First-principles data

* interstitial F near the interface of amorphous HfO2 on amorphous InGaZn4O7, 0.4 Å into the amorphous InGaZn4O7 from interface 2, bonded to 2 Hf at charge +1, bonded to 1 Hf at charge -1, Fermi level at the VBM of amorphous InGaZn4O7, against F2 molecules: DFT-r2SCAN (remark: one site in one model; includes a wider rearrangement of the stack; the defect moves or rebonds away from this site; not converged with the cell's size; not checked against measurements) formation energy, charge state 0 -1.10 eV
* monoclinic HfO2 [P21/c], Nb on Hf's site next to interstitial N, charge +1, spin 1/2, about C1 symmetry, nucleus: Hf with 6 O at 2.03 to 2.24 Å and 1 N at 2.21 Å, 2.21 Å from the atom with the most spin: DFT-HSE06 (remark: hardly checked against measurements for such a metal; this charge is never the stable one; the isotropic part lacks core polarization) principal component of A(¹⁷⁷Hf) with the smallest absolute value 5.75 MHz, ¹⁷⁷Hf HFC principal value Aii (second largest in magnitude) 6.31 MHz, largest-magnitude principal value of the ¹⁷⁷Hf hyperfine tensor 10.4 MHz
* interstitial H near the h-BN/monolayer WSe2 interface, 3.3 Å into the h-BN from interface 2, bonded to 1 N at charge +1, bonded to 2 B at charge -1: HSE06+D3(BJ) (remark: one site in one model; a metastable level; includes a wider rearrangement of the stack; not converged with the cell's size; this method missed its lab check; includes rebonding) ε_vert(0 → -1) − E_VBM(monolayer WSe2) 1.81 eV, E_rel (q: 0 → -1, after the vertical transition) 1.17 eV, ε_vert(-1 → 0) − E_VBM(monolayer WSe2) -0.17 eV, E_rel (q: -1 → 0, after the vertical transition) 0.81 eV, ΔQ (0/-1) 31.3 amu^½ Å
* C [#227], Mg–B defect pair (MgC–BC), charge +1, spin 1, about C3v symmetry, nucleus: C with 4 C at 1.48 to 1.55 Å, 1.48 Å from the atom with the most spin, mean of 3 alike: r2SCAN on HSE06 geometries N↑ − N↓ in the atom's Voronoi cell 0.000 electrons
* TiN/o-Hf0.5Zr0.5O2/TiN stack in short circuit ((001)-oriented Pca2_1 film, Ti-terminated (111) electrodes), 8 cation planes thick, ordered alloy, rock-salt TiN strained to fit the film, abrupt single-domain model, polarization counted from cubic fluorite, polarized from bottom to top, with one added H atom between cation planes 6 and 7 from the bottom, one per 79 Å², neutral cell, planes counted from the interface that the polarization points away from: r2SCAN+rVV10 (remark: not checked against measurements; the film became distorted at an interface) change in band position relative to the Fermi level in cation plane 7 on introducing the defect -0.18 eV, change in band position relative to the Fermi level in cation plane 8 on introducing the defect -0.02 eV
* SiO2 on polar GaN surfaces, added Ge atom (bonded to 3 N at 1.99 to 2.08 Å; 0.4 Å into the GaN from the interface at the Ga face (0001) of GaN) at a Ga dangling bond (backed by three N) with Ge in place of the Ga (charge 0; 0.4 Å into the GaN from the interface at the Ga face (0001) of GaN) in a stack: PBEsol ΔSCF on HSE06 geometries (remark: atoms' shifts narrowly missed their lab check; one small model of the interface) Ge 2p core-electron binding energy shift (ΔCEBE) from gas-phase GeH4 (vacuum-level reference) to the solid (GaN VBM reference) -8.53 eV
* diamond cubic Si [Fd-3m], Te on Si's site next to interstitial F, charge 0, spin 1/2, about C3v symmetry, nucleus: Si with 3 Si at 2.34 Å and 1 Te at 2.61 Å, with the most spin, mean of 3 alike: r2SCAN on HSE06 geometries (remark: the cell is far too small for this state; sensitive to the k-mesh) N↑ − N↓ in the atom's Voronoi cell 0.065 electrons
* amorphous In-Ga-Zn oxide (In:Ga:Zn = 1:4:1), O atom (neighbours Ga at 1.98 Å (which has 6 O), Ga at 1.99 Å (4 O), In at 2.12 Å (4 O), In at 2.20 Å (5 O); 2.56 Å from the defect) at an O vacancy holding one H (charge 0; as H on metal; the missing O was bonded to 1 In and 2 Ga; nearest metals Ga at 1.7 Å, Ga at 2.1 Å, In at 3.0 Å, Ga at 3.2 Å and Ga at 3.3 Å): HSE06 on r2SCAN geometries (remark: not checked against measurements; a learned potential made the glass; it may ionize in a larger cell; this form is never the stable one in HSE06) isotropic component of the ¹⁷O hyperfine tensor -107 MHz, ¹⁷O hyperfine tensor eigenvalue closest to zero -93.0 MHz, intermediate-magnitude principal value of the ¹⁷O hyperfine tensor -94.0 MHz, ¹⁷O HFC tensor principal value of greatest magnitude -135 MHz
* the reaction Ru(cymene)(tmm)* → Ru(CH2C(CH)CH2)(cymene)* + H* on Ru(0001) precovered with 3.8 NH per nm², 1.59 nm² cell, cymene: p-cymene, tmm: trimethylenemethane: rev-vdW-DF2 (remark: this method missed its lab check on clean surfaces' barriers; the clean surface's value is doubtful) coverage-induced shift of the transition-state energy from its clean-surface value, both relative to the gas phase 0.77 eV
* heavily silicon-doped InN (P63mc, 6.25% of the indium replaced, 2.0×10²¹ dopant atoms/cm³), neutral dopants in a periodic supercell, undoped r2SCAN lattice parameters, without SOC: TASK on r2SCAN geometries (remark: not checked against measurements) doping-induced valence band edge shift (aligned at the host cores) -0.039 eV, VBM spectral weight 77 %, silicon character of the valence band edge 0.2 %, dopant-induced CB edge shift (host-core reference) -0.190 eV, unfolded spectral weight of the conduction band minimum 95 %, percentage contribution of silicon to the conduction band minimum (CBM) 3.1 %
* Ni(CH2CHCH2)2 on Al/Ni-terminated NiAl(110) with 12.8 preadsorbed Al atoms/nm², 0.94 nm² surface supercell: rev-vdW-DF2 (remark: this method missed its lab check on clean surfaces; the surface itself rearranges) E_ads (negative if bound) -1.99 eV
* InGaZnO4 quenched into the amorphous state at 270 K ps⁻¹, In atom (neighbours O at 2.04, 2.06, 2.10, 2.11 and 2.31 Å; nearest metal Zn at 2.94 Å; 7.41 Å from the defect) at an O vacancy holding one H (charge 0; as H on metal; the missing O was bonded to 2 In and 2 Zn; nearest metals Zn at 1.7 Å, Zn at 1.8 Å, Ga at 2.7 Å, In at 2.7 Å and Ga at 3.3 Å): LAK on r2SCAN geometries (remark: a learned potential made the glass; it may ionize in a larger cell; this form is never the stable one in HSE06) s-projected atomic spin population (PAW sphere) 0.002 electrons, np↑ − np↓ within the atomic PAW sphere 0.001 electrons, nd↑ − nd↓ in the atom's PAW sphere 0.000 electrons
* wurtzite GaN, Cd–Ca defect pair (CdGa–CaGa), charge +1, spin 3/2, about C1 symmetry, nucleus: Ca with 4 N at 2.19 to 2.26 Å, part of the defect, 2.26 Å from the atom with the most spin: PBEsol on HSE06 geometries (remark: a state with opposed spins is lower; the ground state is unsure) ⁴³Ca quadrupolar coupling constant CQ -1.58 MHz, N↑ − N↓ in the atom's Voronoi cell 0.050 electrons
* bixbyite Sc2O3, vacancy–N defect pair (VSc–NO), charge +4, C1 symmetry, atom: the defect's N, with 3 O and 1 Sc as neighbours: DFT-r2SCAN ωE (stiffest axis, all other atoms clamped) 1280 1/cm, ν̃_E (intermediate-stiffness axis, all other atoms fixed) 1149 1/cm, ν̃_E (softest axis, all other atoms fixed) 678 1/cm
* Ca-substituted polar orthorhombic Hf0.75Zr0.25O2 with Ca on 6.25% of cation sites and 3.12% of the O sites vacant to compensate it, 0 GPa, Hf23Zr7Ca2O62 quasirandom supercell, single configuration: HSE06 on r2SCAN+rVV10 geometries (remark: not checked against measurements) computed bandgap energy (counting any defect levels) 5.07 eV
* the aqueous oxidation of the Si-H bond of SiH(CH3)2-H (a cluster model of hydrogen-rich SiC or SiCO) by H2O2, 3 further explicit waters, etchant at 1 mol/L, one-step oxidation: ωB97M-V/C-PCM//B3LYP-D4 (remark: this method missed its lab check) Gibbs free energy barrier at 25 °C (largest rise from the reactants or any preceding minimum) 151.3 kJ/mol, per-bond log10 TST rate (rate in s⁻¹) for 1 M etchant at T = 25 °C -13.7
* alpha-Al2O3 [#167], interstitial Co (Co_i), charge 0, spin 1/2, about C1 symmetry, nucleus: O with 4 Al at 1.82 to 2.22 Å and 1 Co at 1.97 Å, 1.97 Å from the atom with the most spin: r2SCAN on HSE06 geometries (remark: this charge is never the stable one; in a test radical the isotropic part was over 25% off the all-electron value) a_iso(¹⁷O) -0.73 MHz, ¹⁷O anisotropic HFCC A_aniso (A∥ = A_iso + 2A_aniso) -5.03 MHz
* h-BN [#194], Mg–B defect pair (MgB–BN), at the measured lattice, charge +2, spin 1/2, about Cs symmetry, nucleus: B with 3 N at 1.53 to 1.62 Å, part of the defect and with the most spin: DD-PBE0 on HSE06 geometries (remark: the sign means little, as η is near 1) e²qQ/h for ¹¹B -0.78 MHz
* RhCl(CO)2(ads) → Rh(CO)2(ads) + Cl(ads) on Rh(111) at a C2H5 precoverage of 5.0 nm⁻², 1.01 nm² surface supercell: optB88-vdW//rev-vdW-DF2 (remark: the same calculation in rev-vdW-DF2 missed its lab check on clean surfaces' barriers; the layer rearranges into a higher form than its reference, and a lower one may exist) ETS − EIS, with the adsorbed reactant as initial state 0.16 eV
* water-induced Si–O bond scission in aqueous Si(OH)2F-OSiH3 (a molecular model of SiO2), associative reaction in pure water with 2 more waters included explicitly: r2SCAN-D4/SMD//B3LYP-D4 (remark: this method missed its lab check; in ωB97M-V/SMD it lies below a neighboring minimum, so is no barrier from that side) Gibbs free energy of the second transition state (H transfer) relative to the separated reactants at 25 °C 44.1 kJ/mol, ΔG‡ for H transfer via TS3 measured from the separated reactants at 25 °C 43.2 kJ/mol
* Ni3Al [#221], bound I–vacancy pair, with the vacancy on the Al site,, I coordinated by 12 Ni, vacancy formation energy included, I from HI releasing H2, removed Al referenced to elemental Al: PBEsol on rescaled r2SCAN geometries (remark: not checked against measurements; run without spin, though r2SCAN would give the crystal moments) dissolution energy neglecting zero-point vibrations 3.17 eV, ZPE-corrected solution energy (ZPE from r2SCAN) 3.18 eV
* amorphous oxide with a metal composition of In:Ga:Zn = 2:3:1, O atom (bonded to 1 In and 2 Ga; 3.96 Å from the defect) at an O vacancy holding one H (charge -1; as H on metal; the missing O was bonded to 2 In and 2 Ga; nearest metals In at 1.6 Å, In at 2.1 Å, Ga at 2.2 Å, Ga at 2.3 Å and Zn at 3.4 Å): DFT-r2SCAN (remark: not checked against measurements; a learned potential made the glass; metals trap two of the electrons, and in HSE06 such forms are almost never as stable as charge +1; without the cell's charged background, about 0.2 eV higher per unit of positive charge; with the core hole its sign may differ) O 1s BE shift (initial state only) vs. mean O BE of the defect-free film -0.04 eV, initial-state O 1s core-level shift (CLS) from the same atom's binding energy in the pristine structure -0.10 eV
* stepped Mo(110) surface with a single Nb adatom at a close-packed step: r2SCAN+rVV10 (remark: the slab's magnetism may be an artefact) energy change for attachment to the step from the lower terrace, relative to the terrace site -0.857 eV
* gaseous ReMe, name: methylrhenium: binary-encounter-Bethe (BEB) theory on G0W0 levels//ωB97X-D3(BJ) (remark: not checked against measurements) Maxwellian electron-impact ionization rate coefficient at Te = 2 eV 1.3e-15 m³/s, Maxwellian electron-impact ionization rate coefficient at Te = 3 eV 6.6e-15 m³/s, Maxwellian electron-impact ionization rate coefficient at Te = 5 eV 2.8e-14 m³/s, Maxwellian electron-impact ionization rate coefficient at Te = 10 eV 1.1e-13 m³/s